Computed values

Crystal, System, Functional, Remark, Result
bare α-Al2O3(0001), "ordered monolayer of the phosphonic acid C11H25O3P (R-PO(OH)2 → RPO3H* + H*, R = undecyl, H* on a surface anion), 3.41 molecules per nm², 2 per cell", rev-vdW-DF2, "not checked against measurements; protons moved, so the layer isn't quite the equation's product; includes a rearrangement of the surface", "ΔE_rxn per molecule (vs uncoated surface + gas, negative if favourable) -4.34 eV; SAM formation energy per area vs the unfunctionalized surface and gas-phase precursor (favorable when negative) -14.8 eV/nm²"
clean Co(0001), "ordered monolayer of the phosphonic acid C12H27O3P (R-PO(OH)2 → RPO3H* + ½ H2, R = dodecyl), 4.76 molecules per nm², 1 per cell", optB88-vdW on rev-vdW-DF2 geometries, not checked against measurements, "ΔE_rxn per molecule (vs uncoated surface + gas, negative if favourable) -3.07 eV"
clean Ag(111), "ordered monolayer of the thiol C8H18S (R-SH → RS* + ½ H2, R = octyl), 5.56 molecules per nm², 2 per cell", r2SCAN+rVV10 on rev-vdW-DF2 geometries, not checked against measurements; without the metal adatoms that real thiolates bind, "ΔE_rxn per molecule (vs uncoated surface + gas, negative if favourable) -1.41 eV"
clean Au(111), "ordered monolayer of the phosphonic acid C18H39O3P (R-PO(OH)2 → RPO3H* + ½ H2, R = octadecyl), 4.58 molecules per nm², 1 per cell", BEEF-vdW on rev-vdW-DF2 geometries, not checked against measurements; without the herringbone reconstruction, "ΔE_rxn per molecule (vs uncoated surface + gas, negative if favourable) -1.07 eV; work function of the surface without the monolayer 5.33 eV"
bare Mo(110), "ordered monolayer of the thiol C11H24S (R-SH → RS* + ½ H2, R = undecyl), 4.77 molecules per nm², 1 per cell", optB88-vdW on rev-vdW-DF2 geometries, not checked against measurements, "ΔE_rxn per molecule (vs uncoated surface + gas, negative if favourable) -3.57 eV"
(001) face of bare monoclinic HfO2, "ordered monolayer of the carboxylic acid C12H24O2 (R-COOH → RCOO* + H*, R = undecyl, H* on a surface anion), 2.53 molecules per nm², 2 per cell", optB88-vdW on rev-vdW-DF2 geometries, not checked against measurements; includes a rearrangement of the surface, "ΔE_rxn per molecule (vs uncoated surface + gas, negative if favourable) -3.76 eV"
(001) face of bare monoclinic WO3, "ordered monolayer of the phosphonic acid C8H19O3P (R-PO(OH)2 → RPO3H* + H*, R = octyl, H* on a surface anion), 3.69 molecules per nm², 2 per cell", rev-vdW-DF2, "not checked against measurements; protons moved, so the layer isn't quite the equation's product", "ΔE_rxn per molecule (vs uncoated surface + gas, negative if favourable) -2.48 eV; SAM formation energy per area vs the unfunctionalized surface and gas-phase precursor (favorable when negative) -9.2 eV/nm²"
clean Cu(100), "ordered monolayer of the alkyne C6H10 (R-C≡CH → RCC* + ½ H2, R = butyl), 5.26 molecules per nm², 2 per cell", BEEF-vdW on rev-vdW-DF2 geometries, not checked against measurements, "ΔE_rxn per molecule (vs uncoated surface + gas, negative if favourable) -0.73 eV; work function of the surface without the monolayer 4.74 eV"
clean Ru(0001), "ordered monolayer of the amine C6H7N (R-NH2 → RNH2*, R = phenyl), 3.97 molecules per nm², 2 per cell", optB88-vdW on rev-vdW-DF2 geometries, not checked against measurements, "ΔE_rxn per molecule (vs uncoated surface + gas, negative if favourable) -1.35 eV"
uncoated TiN(100) substrate, "ordered monolayer of the phosphonic acid C18H39O3P (R-PO(OH)2 → RPO3* + H2, R = octadecyl), 3.74 molecules per nm², 1 per cell", optB88-vdW on rev-vdW-DF2 geometries, not checked against measurements, "ΔE_rxn per molecule (vs uncoated surface + gas, negative if favourable) -4.99 eV"
(-111) face of bare monoclinic ZrO2, "ordered monolayer of the thiol C6H6S (R-SH → RS* + H*, R = phenyl, H* on a surface anion), 2.25 molecules per nm², 1 per cell", r2SCAN+rVV10 on rev-vdW-DF2 geometries, not checked against measurements, "ΔE_rxn per molecule (vs uncoated surface + gas, negative if favourable) -2.15 eV"
"TiO2 (anatase, (101) surface, no adsorbates)", "ordered monolayer of the phosphonic acid C11H25O3P (R-PO(OH)2 → RPO3H* + H*, R = undecyl, H* on a surface anion), 5.17 molecules per nm², 2 per cell", optB88-vdW on rev-vdW-DF2 geometries, "not checked against measurements; protons moved, so the layer isn't quite the equation's product", "ΔE_rxn per molecule (vs uncoated surface + gas, negative if favourable) -3.26 eV"
clean W(110), "ordered monolayer of the alcohol C12H26O (R-OH → RO* + ½ H2, R = dodecyl), 3.54 molecules per nm², 1 per cell", BEEF-vdW on rev-vdW-DF2 geometries, not checked against measurements, "ΔE_rxn per molecule (vs uncoated surface + gas, negative if favourable) -2.01 eV; work function of the surface without the monolayer 5.06 eV"
uncoated Cu2O(111) substrate, "ordered monolayer of the thiol C2H6S (R-SH → RS* + H*, R = ethyl, H* on a surface anion), 4.84 molecules per nm², 3 per cell", BEEF-vdW on rev-vdW-DF2 geometries, "not checked against measurements; a non-stoichiometric surface may be more stable; the molecules pull a cation off the surface, and may etch it", "ΔE_rxn per molecule (vs uncoated surface + gas, negative if favourable) -1.55 eV"
(101) surface of α-cristobalite SiO2 with a single-silanol density of 4.9 nm⁻², "ordered monolayer of the aminosilane C6H17NSi (O-H* + R-SiMe2(NMe2) → O-SiMe2R* + HNMe2, R = ethyl), 2.45 molecules per nm², 2 per cell", rev-vdW-DF2, not checked against measurements, "ΔE_rxn per molecule (vs uncoated surface + gas, negative if favourable) -1.00 eV; SAM formation energy per area vs the unfunctionalized surface and gas-phase precursor (favorable when negative) -2.5 eV/nm²"
"H–Si(100)-2×1 (two H per dimer, one on each Si)", "ordered monolayer of the alkyne C12H5F17 (Si-H* + R-C≡CH → Si-CH=CHR*, R = 1H,1H,2H,2H-perfluorodecyl), 3.38 molecules per nm², 2 per cell", rev-vdW-DF2, not checked against measurements, "ΔE_rxn per molecule (vs uncoated surface + gas, negative if favourable) -2.70 eV; SAM formation energy per area vs the unfunctionalized surface and gas-phase precursor (favorable when negative) -9.1 eV/nm²"
(0001) surface of β-Si3N4 with OH and NH coverages of 6.0 and 6.0 nm⁻², "ordered monolayer of the silanetriol C6H8O3Si (O-H* + R-Si(OH)3 → O-Si(OH)2R* + H2O, R = phenyl), 4 molecules per nm², 2 per cell", rev-vdW-DF2, not checked against measurements; the silanes aren't cross-linked, "ΔE_rxn per molecule (vs uncoated surface + gas, negative if favourable) -0.77 eV; SAM formation energy per area vs the unfunctionalized surface and gas-phase precursor (favorable when negative) -3.1 eV/nm²"